Simulation summary

Cd₃ZnS₄ in I4̄2m | r2SCAN+rVV10 | density 4.70 g/cc | energy relative to competing phases 8 meV per atom | atomisation energy per atom 3.07 eV atom⁻¹
CaDy₂Ta₂WN₆ in Pnma | DFT-r2SCAN | density 11.16 g/cc | energy relative to competing phases 76 meV per atom | N(EF) 0.17 per eV per atom
YZnGa₂ in Cmcm | DFT-r2SCAN | density 6.42 g/cc | energy relative to competing phases 26 meV per atom | atomisation energy per atom 3.41 eV atom⁻¹ | N(EF) 0.28 per eV per atom
Sr₃Ag₁₀S₂F₄ in I4/mmm | DFT-r2SCAN | density 7.28 g/cc | energy relative to competing phases 18 meV per atom | N(EF) 0.16 per eV per atom
AgSi₂P₃ in Cmc2₁ | DFT-r2SCAN | density 3.63 g/cc | energy relative to competing phases 242 meV per atom | atomisation energy per atom 3.64 eV atom⁻¹
Ti₂BeB₃ in P6/mmm | DFT-r2SCAN | density 4.18 g/cc | energy relative to competing phases 41 meV per atom | atomisation energy per atom 6.13 eV atom⁻¹ | N(EF) 0.23 per eV per atom
Zr₉Ru in P4/m | DFT-r2SCAN | density 6.95 g/cc | energy relative to competing phases 52 meV per atom | atomisation energy per atom 5.84 eV atom⁻¹ | N(EF) 1.27 per eV per atom
In5GaPb4 in P4/m | DFT-r2SCAN | density 8.82 g/cc | atomisation energy per atom 2.56 eV atom⁻¹ | N(EF) 0.49 per eV per atom
CuMoO₂ in R3̄m | r2SCAN+U | density 6.10 g/cc | energy relative to competing phases 113 meV per atom
In3Te4 in R-3m | r2SCAN+rVV10 | density 6.55 g/cc | energy relative to competing phases 23 meV per atom | atomisation energy per atom 2.97 eV atom⁻¹ | N(EF) 0.18 per eV per atom
CsZnF₃ in P6₃/mmc | DFT-r2SCAN | density 5.43 g/cc | energy relative to competing phases 9 meV per atom | atomisation energy per atom 3.74 eV atom⁻¹
BaSc₃Te₆ in C2/m | DFT-r2SCAN | density 4.68 g/cc | energy relative to competing phases 40 meV per atom | atomisation energy per atom 4.25 eV atom⁻¹ | N(EF) 0.21 per eV per atom